PBEsol at r2SCAN's lattice gives a S–Mn defect pair (SN–MnGa) in hexagonal GaN (charge +1, Cs symmetry, local vibrational mode: the 2nd highest of 3, in a phonon gap) (remark: its lab check passed, but had no case like this) a harmonic wavenumber of 383 cm^-1.

RPBE gives a P adatom on Al(110) (remark: the same calculation in r2SCAN+rVV10 missed its lab check on barriers) a lowest hopping diffusion barrier of 0.554 eV.

rev-vdW-DF2 gives Al(CH3CH(CH2)CH3) adsorbed on Al/Cu-terminated η2-CuAl(001) (axes b < c < a) (remark: this method missed its lab check) a formation energy relative to Al(s), CH4(g) and H2(g) of 2.09 eV.

r2SCAN+rVV10 gives the band of the O-H stretch of OH bonded to Ga and In (one mode per cell) at the reacting site before the step O-H* + Si(OEt)4 → O-Si(OEt)3* + EtOH on amorphous InGaZnO4 with 6.9 OH per nm² (1.2 nm² cell) (remark: such values missed their lab check in r2SCAN+rVV10; one small patch, and a learned potential made the glass) a harmonic wavenumber of 3772 cm^-1, an anharmonic wavenumber ν̃_anh (Morse approximation) of 3586 cm^-1 and a harmonic wavenumber after deuteration (H → D) of 2746 cm^-1.

ωB97M-V/C-PCM//B3LYP-D4 predicts that the conversion of HF and Si(NH2)3(NHSiF3) to SiF4 and Si(NH2)4 in an aqueous medium (non-ionized species at 1 mol·L⁻¹ in pure water, solvent not modeled explicitly) (remark: checked against only a few measurements) has a change in Gibbs energy on reaction at 25 °C of -34.6 kJ/mol.

DD-RSH-CAM predicts that an Ag substitutional on Hf (AgHf) in 1T-HfS2 (remark: less sure for a partly filled d or f shell) has a (0/-1) defect level above the top of the valence band of 0.41 eV and a (0/-1) defect level below the bottom of the conduction band of 1.65 eV.

rev-vdW-DF2 gives the reaction hfac* → CHC(CF3)O* + CF3CO* on Rh(100) (hfac: hexafluoroacetylacetonate) (remark: not checked against measurements) a reaction energy relative to isolated adsorbed species, without coadsorbate interactions of -0.51 eV.

LAK on r2SCAN geometries gives a Zn atom (bonded to 4 O at 1.90 to 2.06 Å) (the lower in coupling of 2 such) in amorphous In-Ga-Zn-O (In:Ga:Zn = 2:1:3) (no defects, quench #5) (remark: such values missed their lab check; a learned potential made the glass) a C_Q(⁶⁷Zn) of 18.8 MHz.